crystal; system; method; remark; Bader charge of the reacting Rh atom at the transition state [e]; Bader charge of the reacting S atom at the transition state [e]; Bader charge of the reacting F atom at the transition state [e]
Rh (111) surface, no adsorbates; etch step SF6(g) → 3 F (each on 1 Rh) + SF3 (near the surface, with no covalent bond to it), where the SF3 is held as a cation (SF6 breaking its S-F bond), 0.99 nm² supercell; r2SCAN+rVV10; r2SCAN+rVV10's magnetism here may be an artefact; 0.07; 3.23; -0.59